Computed values

Crystal; Case; Method; Remark; Thermochemical threshold energy at 0 K [eV]
DEA fragmentation e⁻ + Ti(iPr)Cl3 → iPr⁻ + TiCl3 in the gas phase; -; CCSD(T)//ωB97X-D3(BJ); "not checked against measurements; some of this molecule's thresholds have a large triples correction"; 2.50
gas-phase dissociative ionization e⁻ + Pt(OH)(hfac) → Pt(OH)⁺ + hfac + 2 e⁻; hfac: hexafluoroacetylacetonato; B2GP-PLYP-D3(BJ)//ωB97X-D3(BJ); not checked against measurements; 13.02
the gas-phase dissociative electron attachment e⁻ + MgCp(NCO) → MgCp + NCO⁻; -; CCSD(T)//ωB97X-D3(BJ); not checked against measurements; 1.35
gas-phase ion-pair formation e⁻ + GeCl2(OEt) → GeCl2⁻ + OEt⁺ (rearranged) + e⁻; -; CCSD(T)//ωB97X-D3(BJ); not checked against measurements; 6.65
gas-phase dissociative ionization e⁻ + LaCp2H → LaCp2 + H⁺ + 2 e⁻; -; r2SCAN-D4//ωB97X-D3(BJ); not checked against measurements; 16.37
gas-phase dissociative electron attachment e⁻ + GeMe3(dmp) → GeMe2(dmp)⁻ + CH3; dmp: 3-dimethylaminopropyl; PBE0-D3(BJ)//ωB97X-D3(BJ); not checked against measurements; 2.14
gas-phase dissociative electron attachment e⁻ + MoOCl(OiPr) → MoO(OiPr)⁻ + Cl; -; CCSD(T)//ωB97X-D3(BJ); "not checked against measurements; some of this molecule's thresholds have a large triples correction"; 3.27
gas-phase dissociative ionization e⁻ + Ti(tBu)(OMe)3 → Ti(OMe)3⁺ + tBu + 2 e⁻; -; PBE0-D3(BJ)//ωB97X-D3(BJ); not checked against measurements; 8.56
electron-induced fragmentation of Pd(NH2)(acac) vapor into Pd(NH2)⁺ + acac + 2 e⁻; acac: acetylacetonato; PBE0-D3(BJ)//ωB97X-D3(BJ); not checked against measurements; 10.62
the gas-phase dissociative ionization e⁻ + Fe(CO)4(PF3) → Fe(CO)4 + PF3⁺ + 2 e⁻; -; r2SCAN-D4//ωB97X-D3(BJ); "not checked against measurements; the double hybrid and the other functionals disagree; a ground state's spin is unsure"; 12.80
gas-phase dissociative ionization e⁻ + W(CO)4(NMe3) → W(CO)4⁺ + NMe3 + 2 e⁻; -; ωB97M-V//ωB97X-D3(BJ); "not checked against measurements; far from the other functionals"; 9.56
gas-phase dissociative ionization e⁻ + AsH(NEt2)2 → As(NEt2)2 + H⁺ + 2 e⁻; -; r2SCAN-D4//ωB97X-D3(BJ); not checked against measurements; 16.30
gas-phase dissociative electron attachment e⁻ + MgCp(iPr) → Mg(iPr)⁻ + Cp; -; PBE0-D3(BJ)//ωB97X-D3(BJ); not checked against measurements; 2.58
gas-phase dissociative ionization e⁻ + YH(tBu)2 → YH(tBu)⁺ + tBu + 2 e⁻; -; PBE0-D3(BJ)//ωB97X-D3(BJ); not checked against measurements; 7.73
gas-phase dissociative ionization e⁻ + MgPhCl → MgPh + Cl⁺ + 2 e⁻; -; ωB97M-V//ωB97X-D3(BJ); not checked against measurements; 17.89
gas-phase dissociative electron attachment e⁻ + Ti(tBu)(OMe)3 → Ti(OMe)3⁻ + tBu; -; PBE0-D3(BJ)//ωB97X-D3(BJ); not checked against measurements; 2.02